- AgIn [P21/m], (100) surface, 9.7 Å film: HISS (remark: doubtful) E_vac − EF 4.3 eV
- PtAuGa2 [Pmc21], (010) surface, 12.7 Å film: DFT-HSE06 (remark: doubtful: it includes the strain energy of another functional's geometry) surface energy 1.3 J/m^2
- Ca2Au3InAl4 [P-4m2], neutral In interstitial, 30-atom cell, from the pure elements: PET-OMat-S (machine-learned potential) defect formation enthalpy ΔHf 1.4 eV
- La₃MoW₂N₆ [C2/m]: DFT-r2SCAN mass per unit volume 9.248 g cm⁻³, nearest-neighbor distance averaged over all atoms 2.174 Å, length of lattice vector a 9.098 Å, unit cell dimension b 5.710 Å, length of lattice vector c 6.718 Å, interaxial angle β in the conventional cell 97.11 degrees
- CaLa3Rh4Sn8 [Cm]: PET-OMat-S (machine-learned potential) K0 69 GPa
- WTi₃C₄ [I4/mmm], (100) facet, 6.4 Å thin film: DFT-HSE06 E_vac − EF 3.7 eV
- Sc₃PdGa₅ [P-62m]: PET-MAD-S 1.6 (machine-learned potential) K0 94 GPa
- Ti₄Ir₇Si₆ [Im-3m], Sc-for-Ti substitution (Sc_{Ti}), 1/8 substitution: PET-OMAD-S (machine-learned potential) substitution energy -0.9 eV
- Cs₂NbClI₅ [I4mm], Br-for-Cl substitution (Br_{Cl}), 1/4 substitution: PET-MAD-S 1.6 (machine-learned potential) substitution energy 0.4 eV
- ReAl₁₂ [Im-3]: HSE12s D(E) averaged from about 0.4 eV below to about 0.4 eV above EF 0.201 states/eV per atom
- TaSn2S3Se3 [P3m1], neutral Ta vacancy, 36-atom cell, from the pure elements: rMS-RPBEl (remark: doubtful: it includes the strain energy of another functional's geometry) defect formation enthalpy ΔHf 2.8 eV
- ScCl [R-3m], sheet, 3 layers: TM E_vac − EF 4.4 eV